DFT results

compound  symmetry  functional  remark  E$_f$ [eV/atom]  measured
Li2HfZn3  P4/mmm  PET-OMAD-S (machine-learned potential)  -  -0.16  -
trigonal rubidium silver zirconium fluoride RbAgZrF$_6$  P312  DFT (r2SCAN)  -  -3.19  -
GaAl4N2P3  I-4m2  LAK  doubtful: it includes the strain energy of another functional's geometry  -0.75  -
tetragonal Y-V-Ga compound YV$_2$Ga$_2$  I4/mmm  OFR2  -  -0.32  -
B1 strontium oxide  -  SevenNet-l3i5 (machine-learned potential)  doubtful: it includes the strain energy of another functional's geometry  -2.72  formation enthalpy -141.1 kcal/mol (298 K)
hexagonal strontium gold antimonide SrAuSb  P-6m2  hybrid DFT (HSE06)  -  -0.97  -
monoclinic Sr$_6$As$_3$ICl$_2$  C2/m  MACE-MPA-0 (machine-learned potential)  -  -1.65  -
V4AuC2P  P-6m2  r2SCAN+SOC  -  -0.65  -
tetragonal Tl$_3$CuP$_2$Te$_2$  P-4m2  DFT (r2SCAN)  -  -0.01  -
cubic ordered NiGa$_{0.5}$Al$_{0.5}$  Fm-3m  WC  -  -0.54  -
tetragonal Sr-In compound Sr$_2$In  I4/mmm  rSCAN  -  -0.39  -
rhombohedral potassium hexafluoroiridate(V) (KIrF$_6$)  R-3m  SevenNet-0 (machine-learned potential)  -  -1.91  -